Cd3Mg2S3Te2 (space group R3m, No. 160), -0.8% strain applied along the [11-20] axis
functional: PET-OMat-S+D3(BJ) (machine-learned potential)
energy relative to the unstrained cell: 0.243 meV/atom
uniaxial stress, positive in tension: -0.342 GPa